Computed values

| Crystal | Space group | Case | Functional | Remark | Result |
|---|---|---|---|---|---|
| MnNa2Se4Si | #81 | neutral antisite Mn on the Na sublattice (Mn_Na) (site 3 of 3), 32 atoms/cell | r2SCAN meta-GGA | - | net spin moment of the cell 4.032 μB; largest spin moment on one atom 4.440 μB |
| β-Ba2O4Ti | - | Er substituting for Ti (Er_Ti), 1/4 substitution | GGA-PBEsol | - | net spin moment of the cell 4 μB; largest spin moment on one atom 3.049 μB |
| AtCoO6Sr | #149 | neutral native O interstitial (O_i), 27 atoms/cell | TASK | - | net spin moment of the cell 2 μB |
| CrPd6Pt | #123 | neutral Pd-site vacancy (V_Pd) (site 2 of 2), 32 atoms/cell | GGA-PBEsol | doubtful | net spin moment of the cell 8.038 μB |